NaZn₄Sb₃ [P6₃/mmc]; r²SCAN+rVV10; theoretical density: 5.56 g/cm^3; energy relative to the most stable decomposition products: 18 meV/atom; cohesion energy: 2.19 eV atom⁻¹; DOS at EF: 0.04 per eV per atom